When Hf₂ZrTiO₂ (space group #12) is calculated with r2SCAN meta-GGA, the formation energy from the elements is -1.9 eV/atom.
When Rb₂MgCdF₆ (space group #225) is calculated with HSE06 hybrid DFT, the formation energy from the elements is -3.0 eV/atom.
When NaAg₁₁Sb₄O₁₆ (space group #3) is calculated with r2SCAN meta-GGA, the formation energy from the elements is -0.9 eV/atom.
We ran MACE-MPA-0 (machine-learned potential) on PdPt3Te5Se3 (space group R3) and found that its formation energy from the elements is -0.3 eV/atom.
We ran r2SCAN+D3(BJ) on CuPtSb (space group Cmce) (remark: doubtful: it includes the strain energy of another functional's geometry) and found that its formation energy from the elements is -0.2 eV/atom.
When LaCuZnGa2 (space group I-4m2) is calculated with PET-MAD-S 1.6 (machine-learned potential), the formation energy from the elements is -0.5 eV/atom.
When Hf₂NiGeSi (space group #12) is calculated with DFT (PBEsol), the formation energy from the elements is -0.9 eV/atom.
We ran PET-MAD-S 1.6 (machine-learned potential) on MgPb₂SSe₂ (space group #44) and found that its formation energy from the elements is -0.9 eV/atom.
When Cd3Zn2Se3TeS (space group Cm) is calculated with PET-OMat-S (machine-learned potential), the formation energy from the elements is -0.6 eV/atom.
We ran DFT (PBEsol) on Nb₄B₂SnS (space group #187) and found that its formation energy from the elements is -0.8 eV/atom.
We ran DFT (PBEsol) on YbGa₂Al₂ (space group #139) and found that its formation energy from the elements is -0.4 eV/atom.
We ran optB88-vdW on SrZn (space group #62) (remark: doubtful: it includes the strain energy of another functional's geometry) and found that its formation energy from the elements is -0.3 eV/atom.